DFT results

| Compound | Symmetry | System | Functional | Remark | Result | measured |
|---|---|---|---|---|---|---|
| trigonal In₂CS(112̄0) surface | P3m1 | 7.6 Å slab | HSE03 | - | theoretical E_g^dir 1.055 eV | - |
| Cr2SbTe | P-6m2 | (11-20) surface, 4.0 Å film | HSEsol | doubtful: this k-mesh is coarse for a metal | work function 4.93 eV | - |
| W2MoSi6 | Immm | (001) surface, 14.5 Å film | PET-OMat-S (machine-learned potential) | - | E_surf 2.57 J m-2 | - |
| Ga2Al2As3Sb | R3m | (11-20) surface, 6.2 Å film | PBE | - | electron affinity χ 4.79 eV | - |
| hcp Fe(0001) surface | P6₃/mmc | 7.6 Å slab | LDA | doubtful | E_surf 3.56 J m-2 | Fe (δ, Im-3m): mean surface energy 2.08 J/m² (at the melting point) |
| monoclinic TiSiO₄ | P2/c | - | SCAN | - | theoretical widest DOS gap near the Fermi level E_F 3.019 eV; theoretical electronic gap between occupied and empty levels 3.019 eV | - |
| monoclinic SbBr₃ | C2/m | freestanding sheet, layer count 4 | PBE+D3 | - | theoretical E_g^dir 2.260 eV | - |
| monoclinic MgH₄ZnO₄ | P2/m | - | MACE-MPA-0+D3(BJ) (machine-learned potential) | - | formation energy from the elements -1.63 eV atom⁻¹ | - |
| tetragonal Ni₂Pt₂Co₃ | I4/mmm | Ag_{Pt} center, dopant: Ag, 25% | PBE | - | a 2.660 Å; c 24.75 Å; mean distance between the dopant and its 12 nearest neighbours 2.685 Å; change in average atomic volume 0.811 % | - |
| tetragonal Ga₂AlP₃ | I4̄m2 | V_{Al} (q = 0) center, supercell size: 30 atoms, reference: pure elements | r2SCAN | doubtful: it includes the strain energy of another functional's geometry | defect formation enthalpy ΔH_f 5.37 eV | - |
| Ga3AsSb2 | Imm2 | (100) surface, 8.6 Å film | LDA | - | E_surf 0.66 J m-2 | - |
| orthorhombic TiHfGe₂Si₂ | F222 | - | PW91 | doubtful: it includes the strain energy of another functional's geometry | formation energy from the elements -0.42 eV atom⁻¹ | - |